Calculated properties

According to PBEsol, a neutral vacancy on the Cu sublattice in L11 PtCu [R-3m, #166] (32-atom cell, Cu-rich) has a formation energy of 1.3 eV.
At the r2SCAN level, neutral antisite In on the As sublattice in ordered InAs0.25P0.75 [P-43m, #215] (32-atom cell, from the pure elements) shows a formation energy of 2.9 eV.
According to r2SCAN, a neutral vacancy on the Ru sublattice (next to 4 Pt and 8 Ru) in Ru2Pt [R32, #155] (24-atom cell, Pt-rich) has a formation energy of 1.5 eV.
According to PBE, neutral antisite Ge on the Zr sublattice (site 1 of 2) in Zr2GeSiO8 [I-4, #82] (24-atom cell, from the pure elements) has a formation energy of 7.5 eV.
At the PBE level, a neutral Hf vacancy in rock-salt HfN [Fm-3m] (32-atom cell, N-rich) (remark: doubtful: it includes the strain energy of another functional's geometry) shows a formation energy of -2.0 eV.
At the PBEsol level, a neutral vacancy on the Al sublattice in Al2Cu [P-3m1, #164] (27-atom cell, Cu-rich) (remark: doubtful) shows a formation energy of 1.2 eV.
According to r2SCAN, a neutral vacancy on the N sublattice (site 1 of 3) in Zr6CN3 [R3, #146] (30-atom cell, from the pure elements) has a formation energy of 3.9 eV.
At the PBEsol level, a neutral Sr vacancy in SrSnP [P4/nmm] (24-atom cell, from the pure elements) shows a formation energy of 4.4 eV.
According to LDA, a neutral vacancy on the Sn sublattice in Ta3Sn [Pm-3n, #223] (32-atom cell, Sn-rich) has a formation energy of 4.6 eV.
According to LDA, a neutral vacancy on the O sublattice (site 5 of 6) in NbTi3O8 [Pmm2, #25] (24-atom cell, from the pure elements) (remark: doubtful: it includes the strain energy of another functional's geometry) has a formation energy of 6.1 eV.
At the PBEsol level, a neutral vacancy on the Tl sublattice (next to 3 Br and 3 I) in Tl3Br2I [P-6m2, #187] (24-atom cell, from the pure elements) shows a formation energy of 1.6 eV.
At the PET-OMAD-S (machine-learned potential) level, neutral antisite W on the Al sublattice in WAl12 [Im-3, #204] (26-atom cell, Al-rich) shows a formation energy of 1.5 eV.
At the r2SCAN level, a neutral Hf-on-Mg antisite in MgHfOs2C4 [P4mm] (32-atom cell, from the pure elements) (remark: doubtful: it includes the strain energy of another functional's geometry) shows a formation energy of -3.2 eV.
According to PET-MAD-S 1.6 (machine-learned potential), a neutral Ta-on-Hf antisite in Hf2Ta3C5 [Immm] (30-atom cell, from the pure elements) has a formation energy of 0.9 eV.
According to LDA, a neutral Si vacancy in chalcopyrite BeSiAs2 [I-42d] (32-atom cell, from the pure elements) (remark: doubtful: it includes the strain energy of another functional's geometry) has a formation energy of 2.5 eV.
At the optB88-vdW level, a neutral vacancy on the Hf sublattice in Ti2HfCN2 [P-3m1, #164] (24-atom cell, from the pure elements) shows a formation energy of 3.9 eV.
According to r2SCAN, a neutral vacancy on the As sublattice (next to 1 Al and 3 Ga) in GaAl2As2Sb [P3m1, #156] (24-atom cell, from the pure elements) (remark: doubtful) has a formation energy of 3.4 eV.
According to LDA, a neutral vacancy on the Ga sublattice (site 4 of 4) in ordered GaSb0.25As0.75 [P3m1, #156] (32-atom cell, from the pure elements) (remark: doubtful: it includes the strain energy of another functional's geometry) has a formation energy of 1.8 eV.
At the PBE level, a neutral P interstitial in GaP [R-3m] (28-atom cell, Ga-rich) (remark: doubtful: it includes the strain energy of another functional's geometry) shows a formation energy of 3.8 eV.
According to PBEsol, a neutral Al vacancy in ZnInAlO4 [R3m] (49-atom cell, from the pure elements) (remark: doubtful: it includes the strain energy of another functional's geometry) has a formation energy of 11.0 eV.
According to LAK, a neutral Sb-on-P antisite in Al5PAs3Sb [R3m] (40-atom cell, from the pure elements) (remark: doubtful: it includes the strain energy of another functional's geometry) has a formation energy of 1.5 eV.
According to MACE-MPA-0 (machine-learned potential), a neutral vacancy on the Ge sublattice (6-fold site) in ordered Ge2.5Si0.5N4 [R-3m, #166] (28-atom cell, from the pure elements) has a formation energy of 6.7 eV.
At the SevenNet-l3i5 (machine-learned potential) level, a neutral C vacancy (site 3 of 6) in C3Si2 [R3m] (40-atom cell, Si-rich) shows a formation energy of 0.0 eV.
According to r2SCAN, neutral antisite Al on the In sublattice in InAl3C3 [P-6m2, #187] (28-atom cell, from the pure elements) has a formation energy of -0.7 eV.